interstitial F in the subsurface of Si/Ti-terminated Ti5Si3(0001), F coverage 10.4 atoms/nm² (5 per cell), most weakly bound atom at its most stable site 2.15–4.3 Å below the surface, the rest staying adsorbed; rev-vdW-DF2; F vib. freq. (fixed host, min. of 3 modes): 263 cm-1; middle of three vibrational eigenfrequencies with only the F atom free to move: 264 cm-1; highest of the three F normal-mode frequencies in a rigid host: 273 cm-1
interstitial F beneath the Al-terminated (110) surface of γ-TiAl, indices of the four-atom cell, the most weakly bound atom of an adsorbed layer of 10.2 F atoms/nm² (7 per cell), with the others left on the surface, most stable site 2.15 to 5 Å deep; rev-vdW-DF2; F vib. freq. (fixed host, min. of 3 modes): 282 cm-1; middle of three vibrational eigenfrequencies with only the F atom free to move: 347 cm-1; highest of the three F normal-mode frequencies in a rigid host: 385 cm-1
atomic fluorine occupying a subsurface interstice of the stepped Rh(211) facet, least strongly bound atom of the F adlayer (5.6 nm⁻², 4 per cell), lowest-energy site at a depth of up to 2.15 Å, other adatoms remaining on the surface; rev-vdW-DF2 (remark: metastable, as a structure with a displaced host atom lies lower); F vib. freq. (fixed host, min. of 3 modes): 350 cm-1; middle of three vibrational eigenfrequencies with only the F atom free to move: 397 cm-1; highest of the three F normal-mode frequencies in a rigid host: 400 cm-1
transition state for F diffusion into Mo(100), F areal density 1.3 nm⁻², path endpoints: lowest-energy subsurface sites ≤ 2.15 Å and 2.15–4.3 Å deep; rev-vdW-DF2; ν_⊥(F) (lower of two modes perpendicular to the path, fixed host): 466 cm-1; higher of the two F vibrational frequencies perpendicular to the path (host atoms fixed): 627 cm-1
transition state for F diffusion into Sc-terminated ScSi(010), axes c < a < b, the most weakly bound atom of an adsorbed layer of 5.2 F atoms/nm² (3 per cell), with the others left on the surface, between its most stable site up to 2.15 Å deep and that 2.15 to 4.3 Å deep; rev-vdW-DF2; ν_⊥(F) (lower of two modes perpendicular to the path, fixed host): 257 cm-1; higher of the two F vibrational frequencies perpendicular to the path (host atoms fixed): 387 cm-1
excess fluorine atom in a-Ru72B28, in one cell, at the highest saddle of the easiest endless path, with nearby atoms Ru 2.05, B 2.18, Ru 2.23, Ru 2.26, Ru 2.27, Ru 2.48 Å away; r2SCAN (remark: a learned potential made the glass; no mode is imaginary here, as the unstable one also moves the host); ω_min of the three F vibrational modes in the frozen-host approximation: 186 cm-1; rigid-host ν_vib(F) for the middle of the three modes: 217 cm-1; highest of the three normal-mode frequencies of fluorine in a rigid host: 464 cm-1
interstitial F in the subsurface of Co/Si-terminated CoSi2(110), areal fluorine concentration 1.2 nm⁻², lowest-energy configuration with the atom 2.15–4.3 Å below the surface; rev-vdW-DF2; F vib. freq. (fixed host, min. of 3 modes): 144 cm-1; middle of three vibrational eigenfrequencies with only the F atom free to move: 329 cm-1; highest of the three F normal-mode frequencies in a rigid host: 490 cm-1